{"formula": "ordered Mg0.5Zn1.5Ag", "sg": "P6/mmm", "xc": "PET-OMat-S (machine-learned potential)", "remark": "without LO-TO splitting", "highest optical phonon frequency at Γ [cm^-1]": 254}